{"formula": "YBrF2", "sg": "P2_1/m, #11", "xc": "r2SCAN meta-GGA", "crystallographic density Dx [g/cm^3]": 5.03, "signed distance to the hull of all other phases (positive above) [meV per atom]": 33, "cohesive energy per atom [eV per atom]": 5.48}
{"formula": "Heusler BiPd2Y", "xc": "r2SCAN meta-GGA", "crystallographic density Dx [g/cm^3]": 10.36, "signed distance to the hull of all other phases (positive above) [meV per atom]": 107, "cohesive energy per atom [eV per atom]": 4.41, "N(EF) [per eV per atom]": 0.27}